First-principles data

| Crystal | Space group | Case | experiment | Theory | Formation energy [eV per atom] |
|---|---|---|---|---|---|
| NiRhGaGe | R3 | - | - | DFT-r2SCAN | -0.46 |
| ScTiPt2 | Fm-3m, #225 | - | - | r²SCAN+rVV10 | -1.02 |
| MgOs3B4 | Cmcm, #63 | - | - | DFT-r2SCAN | -0.26 |
| Pt5Sn | P63/mcm, #193 | - | - | DFT-r2SCAN | -0.21 |
| ordered Cd0.2Zn0.8Cl2 | C2/m, #12 | - | - | r²SCAN+rVV10 | -1.41 |
| LaDySi | Pnma, #62 | - | - | DFT-r2SCAN | -0.66 |
| CsAlS2 | C2/c | - | - | r²SCAN+rVV10 | -1.56 |
| Na3VO4 | Fmm2, #42 | NM calculation | Na3VO4 (phase not stated): formation enthalpy = -1757 kJ/mol, or -2.276 eV/atom | r²SCAN+U | -2.24 |
| CaRhSi | Pnma, #62 | - | - | DFT-r2SCAN | -0.85 |
| Ba3Te4I2 | C2/c | - | - | r²SCAN+rVV10 | -1.61 |
| TlGaF6 | R-3, #148 | - | - | DFT-r2SCAN | -2.44 |
| Y5Pd2Tl | I4/mcm, #140 | - | - | DFT-r2SCAN | -0.62 |